Task: estimate the MACE-MPA-0 (machine-learned potential) result for CoVN2 (R-3m).
Answer: volume 8.2 Å³ per atom

Q: What does MACE-MPA-0 (machine-learned potential) give for Mg$_{2}$GeO$_{2}$S$_{2}$ (Cm) ((001)-plane biaxial strain: +1.2%)?
A: The volume is 16.0 Å³ per atom.

Task: estimate the rev-vdW-DF2 result for GaPbTe (R$\bar{3}$m) ((0001)-plane biaxial strain: -0.5%).
Answer: volume 32.0 Å³ per atom

Q: What does DFT-PBEsol give for CSi5 (P-6m2)?
A: The volume is 16.5 Å³ per atom.